Calculated properties

Task: estimate the hybrid DFT (HSE06) result for a (10-11) slab of Pt4Rh [R-3m] (film 9.5 angstroms in thickness).
Answer: calculated band gap 0.0 eV

Task: estimate the hybrid DFT (HSE06) result for a (100) slab of MoNbN [P4/nmm] (film 12.3 angstroms in thickness).
Answer: calculated band gap 0.0 eV

Q: What does hybrid DFT (HSE06) give for a (001) slab of CuPt2 [I4/mmm] (film 22.3 angstroms in thickness)?
A: The calculated band gap is 0.0 eV.

Task: estimate the hybrid DFT (HSE06) result for the (010) surface of Zr2Co2Al [Immm] (7.8 Å film).
Answer: calculated band gap 0.0 eV